Computed values

We ran r²SCAN on H at the Σ19 (116)[1-10] symmetric tilt grain boundary in bcc Mo (one solute atom per 0.61 nm²) (remark: not checked against measurements) and found that its E_seg^FS of an interstitial solute from bulk Mo, solute kept at its as-cleaved position (negative = bound) is -1.27 eV.
We ran r²SCAN on boron at the coincidence-lattice interface between the (001) faces of Mo and TiN (one solute atom per 0.79 nm², matched at 8:9 surface cells, rotated by 45°, TiN strained by -0.7% and -0.7%) (remark: not checked against measurements; an idealized interface, with no sites tried inside the TiN) and found that its E_seg^FS, interstitial solute from bulk Mo to the Mo fracture surface (negative = bound) is -3.36 eV.